Calculated properties

Q: What does r²SCAN+rVV10 give for the band of the antisymmetric Mo-C stretch of C bonded to Co, three Mo and O (mixed with the Co-C stretch of C bonded to Co, three Mo and O; the lower in wavenumber of 2 such; one mode per cell) at the reacting site after the step CoCp(CO)2 → Co(C5H5)(CO)* + CO* on Mo(110) with no preadsorbed species (cell covering 1.1 square nanometres) (remark: such values missed their lab check in r2SCAN+rVV10; the product may have lower forms)?
A: The harmonic wavenumber is 303 cm-1 and the harmonic wavenumber with D in place of H is 300 cm-1.

Task: estimate the DD-RSH-CAM result for an iridium-for-zinc substitution in MgZnO2 (magnesium zinc oxide) (space group Pmc2_1) (ordered alloy) (remark: a further charge may be stable).
Answer: highest stable charge 3 e and lowest stable charge -1 e

Task: estimate the r²SCAN-D4/SMD//B3LYP-D4 with no outer waters result for the aqueous equilibrium [Ba(H2O)9]²⁺ + C2H4NO2⁻ ⇌ [Ba(C2H4NO2)(H2O)8]⁺ + H2O (ligand, in any protonation state: glycinate) (remark: the same calculation in ωB97M-V/SMD missed its lab check; the method's mean absolute error on like measurements is 10.1 log units).
Answer: log10 of the binding constant at 25 °C 4.4

Q: What does LDA on r²SCAN+rVV10 geometries give for a slab model of the orthorhombic Pca21 Hf0.5Zr0.5O2 (001) surface (free-standing, 6 cation layers) (polar axis c, Hf and Zr in alternating planes, 1×2 cell, with 2 OH⁻ on the positive face and 2 H⁺ on the negative face, doped with 2 Nd for Hf and 1 O vacancy per 53 Å² cell, dopants in the middle layers) (remark: not checked against measurements; the doped film is only metastable; includes a rearrangement of a face)?
A: The solution energy (taking up hexagonal Nd2O3 and giving off monoclinic HfO2) is -0.086 eV per Nd.

Q: What does binary-encounter-Bethe (BEB) theory on G0W0 levels//ωB97X-D3(BJ) give for gaseous Mo(NtBu)(NH2)2 (name: diamido(tert-butylimido)molybdenum) (remark: not checked against measurements; a ground state's spin is unsure)?
A: The peak total electron-impact ionization cross section is 26.8 Å² and the electron energy at the peak of the ionization cross section is 70 eV.

Q: What does rev-vdW-DF2 give for a 5-layer stack of WSe2 in AbA BaB AbA BaB AbA stacking (sites lettered from the bottom, anions in capitals) (remark: not checked against measurements; sensitive to the choice of valence shells)?
A: The interlayer binding energy (per interface) is 23.11 meV/Å².

Q: What does r²SCAN on HSE06 geometries give for a complex of a missing silicon atom and a vanadium-for-silicon substitution in 4H-silicon carbide (4H polytype, charge -2, spin 1/2, on the hexagonal site of Si and the quasi-cubic site of Si, about C1 symmetry, nucleus: V with 4 C at 1.77 to 2.08 Å, part of the defect, 4.38 Å from the atom with the most spin) (remark: the ground state is unsure)?
A: The net spin on the atom (in its Voronoi cell) is -0.034 electrons.

Q: What does BEEF-vdW on rescaled rev-vdW-DF2 geometries give for Pd in place of one Si atom in the top plane of the Co/Si-terminated CoSi(100) surface (remark: the same calculation in rev-vdW-DF2 missed its lab check on pure metals; the clean slab may be magnetic)?
A: The substitution energy (Pd taken from solid Pd, Si returned to solid Si) is 1.34 eV.

Task: estimate the PBEsol result for random substitution of aluminum by nickel in Ni3Al (trinickel aluminide) (space group Pm-3m) (starting from ferromagnetic order, with defects on 23% of aluminum positions, or 5.8 out of 100 sites in the crystal).
Answer: typical distance from Al to the nearest Al 3.49 Å, typical distance from Al to the nearest Ni 2.47 Å and typical distance from Ni to the nearest Ni 2.45 Å

Task: estimate the r²SCAN+rVV10 on rev-vdW-DF2 geometries result for an ordered monolayer of the phosphonic acid C4H11O3P (R-PO(OH)2 → RPO3H* + ½ H2, R = butyl) on bare (110)-oriented copper surface (3.72 molecules/nm², 1 per cell) (remark: not checked against measurements).
Answer: work function of the uncoated surface 4.55 eV

Q: What does r²SCAN on r²SCAN+rVV10 geometries give for the reaction Se-Se + H2 → Se-H + H-Se of one molecule with one Se-Se bond in As2Se3 (amorphous) (at a single 2.37 Å bond chosen to give a low transition state, with the attacked Se bonded to 1 Se and 1 As and the departing Se bonded to 1 Se and 1 As at 86° to the bond) (remark: the same calculation in r2SCAN+rVV10 missed its lab check on reaction energies; a learned potential made the glass)?
A: The reaction energy (from the free gas and the empty glass, negative if favourable) is 0.15 eV.

Q: What does RPBE on r²SCAN geometries give for an excess Ga atom in non-crystalline TaB2 (largest interstitial voids as initial sites, relaxed, arithmetic mean over sites) (remark: not checked against measurements; a learned potential made the glass; an estimate, as the glass settled further at some sites)?
A: The solution energy (against bulk Ga) is 1.45 eV.

Q: What does HSE06 on r²SCAN geometries give for an O atom (bonded to 1 In, 1 Ga and 1 Zn; 3.12 Å from the defect) at an O vacancy (charge 0; the missing O was bonded to 1 In and 2 Ga; nearest metals Ga at 1.5 Å, Ga at 1.6 Å, In at 2.3 Å, Zn at 2.9 Å and Zn at 2.9 Å) in amorphous InGaZnO_x (In/Ga/Zn molar ratio 1/2/1) (remark: such values missed their lab check; a learned potential made the glass; the sign means little, as η is near 1)?
A: The quadrupole coupling C_Q of ¹⁷O is 3.84 MHz.

Task: estimate the harmonic transition-state theory on optB88-vdW//rev-vdW-DF2 result for the reaction MoOCl4* → MoCl4* + O* on Si-terminated tetragonal MoSi2(112) precovered with 5.6 I per nm² (1.24 nm² cell) (remark: the same calculation in rev-vdW-DF2 missed its lab check on clean surfaces' barriers; the barrier may be too high, as the path starts above the reactants' lowest state; the surface itself rearranges; the layer rearranges into a higher form than its reference, and a lower one may exist; the search may have missed a lower arrangement of the layer; any barrier to entering the layer is left out; may be too fast, as any rise to the separated fragments isn't counted).
Answer: log10 of the reaction probability per collision from the gas (300 °C, if the layer doesn't block it) -6.5

Q: What does r2SCAN give for one impact of a neutral 25 eV Ar atom on initially clean buckled-dimer Si(100)-p(2×2) with 13.5 F atoms added per nm² (incident along the normal, aimed at a point 0.1 Å from the highest atom, which is F, on a line that passes 0.10 Å from F 1.0 Å above the top and 1.01 Å from Si 0.2 Å below the top, slab at 0 K, at the moment of the greatest force on the projectile) (remark: not checked against measurements; one trajectory, not a mean)?
A: The potential energy (relative to the slab at rest and the projectile far away) is 9.55 eV.

Task: estimate the r2SCAN result for an O atom (bonded to 2 In and 2 Zn; 3.30 Å from the defect) at an O vacancy holding one H (charge +1; as H on metal; the missing O was bonded to 3 In; nearest metals In at 2.1 Å, In at 2.2 Å, In at 2.5 Å, Zn at 3.1 Å and Zn at 3.1 Å) in a-InZnO (In:Zn = 2:1) (remark: not checked against measurements; a learned potential made the glass; without the cell's charged background, about 0.2 eV higher per unit of positive charge; with the core hole its sign may differ).
Answer: initial-state O 1s binding-energy shift (relative to its element's mean in the defect-free film) 0.21 eV and initial-state O 1s binding-energy shift (relative to the same atom without the defect) 0.13 eV

Q: What does r2SCAN give for (110) cleavage of TiSi (titanium monosilicide) (space group Pnma) (FeB-type structure, b < c < a setting, cleaved across a 0.47 Å interplanar gap, Ti-terminated on both faces)?
A: The rigid separation energy (at a rigid opening of 0.15 Å) is 0.141 J/m², the rigid separation energy (at a rigid opening of 0.3 Å) is 0.477 J/m², the rigid separation energy (at a rigid opening of 0.45 Å) is 0.909 J/m², the rigid separation energy (at a rigid opening of 0.52 Å) is 1.124 J/m², the rigid separation energy (at a rigid opening of 0.6 Å) is 1.369 J/m² and the rigid separation energy (at a rigid opening of 0.8 Å) is 1.943 J/m².

Task: estimate the r²SCAN+rVV10 result for the band of the Hf-O stretch of O bonded to Ge and Hf (mixed with the Ge-O stretch of O bonded to Ge and Hf; one mode per cell) at the reacting site after the step Ge-O-H* + HfCl4 → Ge-O-HfCl3* + HCl (earlier: GeCl4 binds at O-H and loses Cl as HCl, then H2O replaces the grafted group's Cl with OH, releasing HCl (three times)) on α-cristobalite SiO2(101) with a single-silanol density of 4.9 nm⁻² (cell covering 1.6 square nanometres) (remark: not checked against measurements; the product may have lower forms).
Answer: infrared intensity (per cell, field normal to the surface) 13 km/mol

Q: What does RPBE//r²SCAN+rVV10 give for the etch step *PH2 + *PH → *P + PH3(g) (PH3 forming from PH2 and a neighbouring PH; once the site has reacted with 3 HCl) on (110) face of GaP with no preadsorbed species (computational cell spanning 1.25 nm² in the surface plane) (remark: not checked against measurements; other bonds change too; the initial surface may have a lower form)?
A: The reaction energy (to the separated products, at the best site found) is 0.08 eV.

Task: estimate the PBE0-D3(BJ)//ωB97X-D3(BJ) result for the gas-phase dissociative ionization PdH(hfac) + e⁻ → PdH + hfac⁺ (rearranged) + 2 e⁻ (hfac: hexafluoroacetylacetonato) (remark: not checked against measurements).
Answer: thermochemical threshold energy at 0 K 12.81 eV

Task: estimate the r²SCAN with HSE06 band edges result for a cobalt-for-lithium substitution in LiNbO3-type lithium tantalate (optimal growth conditions for doping, Co at 0 eV and Li at -2.55 eV on a chemical-potential scale where the pure elements are 0) (remark: not checked against measurements).
Answer: formation energy with Fermi level at valence band top (charge +4) -7.87 eV, formation energy with Fermi level at valence band top (charge +3) -7.06 eV, formation energy with Fermi level at valence band top (charge +2) -5.71 eV, formation energy with Fermi level at valence band top (charge +1) -3.23 eV, formation energy with Fermi level at valence band top (charge 0) 0.86 eV and formation energy with Fermi level in mid gap -0.52 eV

Task: estimate the r2SCAN result for an H atom (neighbours In at 2.11 Å (which has 6 O), In at 2.20 Å (5 O), In at 2.40 Å (5 O); nearest O at 2.44 and 2.61 Å) at interstitial H (charge -1; as H on metal; nearest metals In at 2.1 Å, In at 2.2 Å, In at 2.4 Å, In at 2.5 Å and In at 3.2 Å) in amorphous In2O3 (remark: such values missed their lab check, which had only other elements; a learned potential made the glass; usually not the lowest form at this charge; includes a lasting rearrangement of the glass).
Answer: quadrupole coupling C_Q of ²H -0.019 MHz and field-gradient asymmetry η 0.20

Task: estimate the optB86b-vdW on r²SCAN geometries result for vacancy-mediated migration of vanadium in WSi2 (tungsten disilicide) (space group I4/mmm) (occupying the W lattice site, associated with a missing W atom) (remark: not checked against measurements; an upper bound; activation energies built on it missed their lab check).
Answer: migration barrier (within the (001) plane) 6.48 eV, upper bound on the migration barrier (in all three dimensions) 8.78 eV and top of the highest hop in which the guest moves (above the lowest guest-vacancy pair) 5.81 eV

Q: What does PBEsol on HSE06 geometries give for the zirconium-silicon pair (Zr_Al–Si_Al) in AlN (aluminum nitride) (charge 0, spin 1, about C1 symmetry, nucleus: Si with 4 N at 1.71 to 1.79 Å, part of the defect, 3.2 Å from the atom with the most spin)?
A: The net spin on the atom (in its Voronoi cell) is 0.030 electrons.